YNbN2S(11-20) slab (P-6m2, #187), d_slab = 5.5 Å | HSE06@PBE | theoretical band gap Eg 2.11 eV
HfSnO4 (Cmmm), (100) surface, 16.9 Å film | HSE06@PBE | ionization potential (IP) 8.59 eV
Co (Fm-3m), (110) surface, 5.0 Å film | PBE | work function Φ 4.39 eV; vs observed: Co (fcc, Fm-3m): work function = 5 eV
Au2O (Pn-3m), neutral Au vacancy, 24-atom cell | r²SCAN (remark: doubtful) | average outward displacement of the defect's nearest neighbors -0.138 Å | largest host-atom relaxation distance 0.138 Å